## polar orthorhombic (Pca21) HfO2, (111) film at 0% biaxial strain, single domain, axis 1 the long one and 3 along the polarization as counted from fluorite
DFT-LDA results
remark: not checked against measurements
C11: 434 GPa
C22: 420 GPa
C33: 404 GPa
C23: 141 GPa
C13: 136 GPa
C12: 174 GPa

## wurtzite GaN with 16.7% Sc on the cation sublattice, zero stress, one Ga40Sc8N48 special quasirandom structure (SQS), single-domain
r2SCAN+rVV10 results
remark: not checked against measurements
C11: 318 GPa
C12: 140 GPa
C13: 116 GPa
C33: 310 GPa
C44: 84 GPa

## wurtzite GaN with 25% Sb on the cation sublattice, zero stress, one Ga36Sb12N48 special quasirandom structure (SQS), single-domain
r2SCAN meta-GGA results
remark: not checked against measurements
C11: 224 GPa
C12: 100 GPa
C13: 100 GPa
C33: 279 GPa
C44: 69 GPa

## polar orthorhombic (Pca21) Hf0.5Zr0.5O2, (111) film at +1% biaxial strain, one quasi-random Hf16Zr16O64 cell, single domain, axis 1 the long one and 3 along the polarization as counted from fluorite
r2SCAN+rVV10 results
remark: not checked against measurements
C11: 363 GPa
C22: 396 GPa
C33: 387 GPa
C23: 125 GPa
C13: 102 GPa
C12: 135 GPa

## wurtzite AlN with Sc on 25% of the cation sites, (0001) film at +3% biaxial strain, one quasi-random Al36Sc12N48 cell, single domain
DFT-LDA results
remark: not checked against measurements
C11: 300 GPa
C12: 136 GPa
C13: 134 GPa
C33: 148 GPa
C44: 125 GPa

## wurtzite GaN with 25% Lu on the cation sublattice, zero stress, one Ga36Lu12N48 special quasirandom structure (SQS), single-domain
HSE06 hybrid DFT results
remark: not checked against measurements
C11: 282 GPa
C12: 131 GPa
C13: 115 GPa
C33: 258 GPa
C44: 79 GPa

## (Zn, Zr)-codoped w-AlN with Zn on 16.7% and Zr on 16.7% of cation sites, (0001) monodomain film, in-plane biaxial strain +3%, a single quasi-random Al32Zn8Zr8N48 configuration
DFT-LDA results
remark: not checked against measurements
C11: 283 GPa
C12: 124 GPa
C13: 123 GPa
C33: 194 GPa
C44: 104 GPa

## polar orthorhombic (Pca21) HfO2 with Gd on 6.25% of the cation sites and Nb on 6.25% of the cation sites, stress-free, one quasi-random Hf28Gd2Nb2O64 cell, single domain, axis 1 the long one and 3 along the polarization as counted from fluorite
HSE06 hybrid DFT results
remark: not checked against measurements
C11: 347 GPa
C22: 407 GPa
C33: 398 GPa
C23: 129 GPa
C13: 99 GPa
C12: 132 GPa